DFT results

| formula | system | theory | remark | quadrupole coupling C_Q of ¹⁷O [MHz] | field-gradient asymmetry η |
|---|---|---|---|---|---|
| amorphous InGaZnO₄ (a-InGaZnO₄) | O atom (neighbours Ga at 1.88 Å (which has 4 O), Zn at 2.04 Å (4 O), In at 2.11 Å (5 O), Zn at 2.37 Å (4 O); 2.05 Å from the defect) at an O vacancy (charge +2; the missing O was bonded to 2 In and 2 Zn; nearest metals Zn at 2.1 Å, In at 2.3 Å, In at 2.4 Å, Zn at 2.6 Å and Ga at 3.2 Å) | LAK on r²SCAN geometries | such values missed their lab check; a learned potential made the glass; the sign means little, as η is near 1 | 3.26 | 0.91 |